Simulation summary

formula  symmetry  method  remark  energy relative to the I422 order [meV/atom]
tetragonal TlInAl2Po4  P4/nbm, tetragonal  r2SCAN  -  0.240
tetragonal ordered Rb0.5K0.5P3  P4/mcc, tetragonal  LDA  doubtful: it includes the strain energy of another functional's geometry  -2.493